Computed values

- triclinic C<sub>6</sub>H<sub>10</sub>MnN<sub>8</sub>O [P-1]: r2SCAN+rVV10 enthalpy of formation -0.10 eV/atom